{"formula": "Ga₃NPAs", "sg": "P3m1", "case": "using the Al₃NPAs cell parameters", "xc": "PBE", "density of states within about 0.2 eV of the Fermi level [states/eV per atom]": 0.090}
{"formula": "Ti₄C₃N", "sg": "Pm-3m", "case": "using the Zr₄C₃N cell parameters", "xc": "PBE", "density of states within about 0.2 eV of the Fermi level [states/eV per atom]": 0.293}
{"formula": "Sc₂PCl", "sg": "Fmmm", "case": "pressure: 3 GPa", "xc": "rSCAN", "density of states within about 0.2 eV of the Fermi level [states/eV per atom]": 0.639}
{"formula": "Bi₂O₃ (bismuth oxide)", "sg": "R-3c", "case": "using the Cr₂O₃ cell parameters", "xc": "vdW-DF-cx", "density of states within about 0.2 eV of the Fermi level [states/eV per atom]": 0.089}
{"formula": "Li-Au-Al-Pb compound Li₄Au₂AlPb", "sg": "R3m", "xc": "PBEsol+D3(BJ)", "density of states within about 0.2 eV of the Fermi level [states/eV per atom]": 0.290}
{"formula": "cubic perovskite BaRuO₃", "sg": "Pm-3m", "case": "pressure: 4 GPa", "xc": "PBE", "density of states within about 0.2 eV of the Fermi level [states/eV per atom]": 0.636, "spin polarisation near the Fermi level [%]": 1.24, "largest spin moment on one atom [μB]": 0.740}
{"formula": "Pt₃NiSe₄ (platinum nickel selenide)", "sg": "R3m", "case": "using the Pt₃NiTe₄ cell parameters", "xc": "PBE", "density of states within about 0.2 eV of the Fermi level [states/eV per atom]": 0.636}
{"formula": "CuGaTe₂ (copper gallium telluride)", "sg": "R3m", "xc": "RPBE", "density of states within about 0.2 eV of the Fermi level [states/eV per atom]": 0.174, "mean Fermi velocity [10⁵ m/s]": 4.135}
{"formula": "Fe-Co-Ni compound FeCoNi₂", "sg": "F-43m", "case": "pressure: 9 GPa", "xc": "TPSS", "density of states within about 0.2 eV of the Fermi level [states/eV per atom]": 1.032, "mean Fermi velocity [10⁵ m/s]": 2.397, "spin polarisation near the Fermi level [%]": -69.26, "largest spin moment on one atom [μB]": 2.669}
{"formula": "SnSi₃CGe₃", "sg": "Cm", "xc": "GFN1-xTB (tight binding)", "density of states within about 0.2 eV of the Fermi level [states/eV per atom]": 0.123}
{"formula": "MnNi₂Ge (manganese nickel germanide)", "sg": "Fm-3m", "case": "using the MnNi₂Sb cell parameters", "xc": "LDA", "density of states within about 0.2 eV of the Fermi level [states/eV per atom]": 0.660, "mean Fermi velocity [10⁵ m/s]": 4.220, "spin polarisation near the Fermi level [%]": -20.71, "largest spin moment on one atom [μB]": 3.813}
{"formula": "Mn-Fe-Pt compound MnFePt₆", "sg": "P4/mmm", "case": "-1.6% isotropic strain within the (100) plane", "xc": "PBE", "density of states within about 0.2 eV of the Fermi level [states/eV per atom]": 0.806, "spin polarisation near the Fermi level [%]": 2.19, "largest spin moment on one atom [μB]": 3.765}
{"formula": "Ti-Nb-Ru-Al compound TiNbRu₄Al₂", "sg": "P4/mmm", "xc": "LAK", "density of states within about 0.2 eV of the Fermi level [states/eV per atom]": 0.609}
{"formula": "SrCo₂Ge₂ (strontium cobalt germanide)", "sg": "I4/mmm", "xc": "PBEsol", "density of states within about 0.2 eV of the Fermi level [states/eV per atom]": 0.465, "Drude plasma energy (mean over directions) [eV]": 3.497, "Drude plasma energy (in the basal plane) [eV]": 3.114, "Drude plasma energy (along c) [eV]": 4.158, "resistivity times mean free path, ρλ (mean over directions) [10⁻¹⁶ Ω m²]": 19.07, "resistivity times mean free path, ρλ (in the basal plane) [10⁻¹⁶ Ω m²]": 20.90}
{"formula": "PtPdGe₂ (platinum palladium germanide)", "sg": "Pmn2₁", "xc": "LDA", "density of states within about 0.2 eV of the Fermi level [states/eV per atom]": 0.280}
{"formula": "CrNbN₂ (chromium niobium nitride)", "sg": "R-3m", "case": "pressure: 10 GPa", "xc": "r2SCAN", "remark": "doubtful: it relaxed to a cell whose proportions differ from the given one's by over 8%", "density of states within about 0.2 eV of the Fermi level [states/eV per atom]": 0.488, "mean Fermi velocity [10⁵ m/s]": 4.337, "spin polarisation near the Fermi level [%]": 38.15, "largest spin moment on one atom [μB]": 2.659}